Calculated properties

When Au2 Ca1 Sr1 Zn2 [P3̄m1, #164] is calculated with DFT-LDA, the D(E) averaged from about 0.2 eV below to about 0.2 eV above EF is 0.552 states/eV per atom.
When a (001) slab of Ga2 La5 [C2/c, #15] (13.0 Å thin film) is calculated with HSE06 hybrid DFT, the D(E) averaged from about 0.2 eV below to about 0.2 eV above EF is 0.925 states/eV per atom.